formula, symmetry, system, theory, remark, formation energy [eV]
WPt6Zn, #123, "neutral Pt vacancy (V_Pt) (next to 8 Pt, 2 W and 2 Zn), 32-atom cell, chemical potentials of the pure elements", HSE, doubtful: it includes the strain energy of another functional's geometry, 1.82